- missing O atom with F added, near the boundary of amorphous Al2O3 on amorphous InGaZnO4, 0.6 Å into the amorphous Al2O3 from interface 1: HSE (remark: one site in one model; a lower structure may be missing; not checked against measurements) E_b(F) referenced to F interstitial 4.2 Å inside a-Al2O3, bound > 0, E_F = E_V of a-InGaZnO4 0.84 eV, E_b (positive if bound) vs. interstitial F 4.2 Å into amorphous Al2O3, E_F at mid-gap of amorphous InGaZnO4 0.84 eV, fluorine binding energy with respect to interstitial F 4.2 Å into amorphous Al2O3 (positive = bound), Fermi level at the conduction-band minimum of amorphous InGaZnO4 0.84 eV